Q: What does r²SCAN (VASP) give for Ca_Ga at the (110) APB in cubic gallium phosphide (space group F-43m, No. 216) (after in-plane rigid-body translation from the ideal configuration, in the -1 charge state)?
A: The net atomic charge of Ca from Bader analysis, site nearest the fault plane is 1.5 e, the closest calcium–phosphorus contact at the position nearest the plane of the fault is 2.800 Å, the distance of the Ca atom from its nominal position when occupying the site nearest the fault plane is 0.94 Å, the net atomic charge of Ca from Bader analysis, far from the fault is 1.4 e, the shortest Ca–P bond length far from the fault is 2.654 Å and the Ca off-site displacement (far from the fault plane) is 0.05 Å.

Task: estimate the r2SCAN result for Ca on Cd's site at the coherent twin boundary on (111) in CdTe (space group F-43m) (a rotation twin, charge 0).
Answer: net atomic charge of Ca from Bader analysis, site nearest the fault plane 1.47 e, nearest-neighbour distance of Ca at the site closest to the fault plane 3.019 Å, net atomic charge of Ca from Bader analysis, far from the fault 1.47 e, shortest bond length of Ca in the bulk-like region away from the fault 3.018 Å and ΔV_rel at a site remote from the fault plane 16.9 Å3

Task: estimate the r²SCAN+rVV10 result for one calcium atom on an unsupported 1H-MoS2 monolayer with two neighbouring columns of sulfur removed (at its final position after adsorption).
Answer: net Bader charge of Ca 1.51 e, Hirshfeld moment on Ca 0.00 Bohr magnetons, total spin moment M_tot 0 Bohr magnetons, shortest Ca-S distance 2.69 Å and shortest Ca-Mo distance 3.09 Å

Q: What does r²SCAN+rVV10 give for single Ca atom on bicrystalline freestanding monolayer h-BN, 21.8° tilt boundary, 5-7 ring structure with N-N bonds (at its adsorption site for approach from above)?
A: The net Bader charge of Ca is 1.51 e, the Hirshfeld moment on Ca is 0.00 Bohr magnetons, the total spin moment M_tot is 0 Bohr magnetons, the shortest Ca-N distance is 2.11 Å and the shortest Ca-B distance is 2.40 Å.